DFT-PBEsol gives InAuMg2S4 (Fmm2, no. 42) a volume per atom of 23.0 A^3/atom.
r2SCAN+D3(BJ) predicts that ordered Ge0.4Sn0.6S0.4Se1.6 (P3m1, no. 156) (remark: doubtful: the gap is so narrow that the bands may be inverted) has a hole effective mass (harmonic mean over directions) of 0.523 m₀.